Antisite La on the Cu sublattice (La_Cu) in Cu1 La1 Se2 (P21/c) (Δμ at the growth limit of lowest defect ΔH_f) was studied in r2SCAN with HSE06 band edges, where its E_form at the VBM (q = +2) equals 1.82 eV, its E_form at the VBM (q = +1) equals 3.15 eV and its E_form at the VBM (q = 0) equals 4.77 eV.
A chemically disordered alloy of Pd0.5Rh0.5Te (P63/mmc) was studied in DFT (r2SCAN), where its cell volume per atom equals 20.9 Å^3/atom.
Within r2SCAN+rVV10, a (100)-oriented PbC2O4·2H2O surface (Pnma) (2 O termination above 2 H) is found to have an O surface-atom displacement along the outward normal, referenced to the slab center of -0.40 Å.
Within r2SCAN with HSE06 band edges, a Eu atom occupying a Zn lattice site (Eu_Zn) in Mg2 P2 Zn1 (P3m1) (Δμ at the growth limit of lowest defect ΔH_f) is found to have a defect formation energy E^f for a mid-gap Fermi level of 2.24 eV.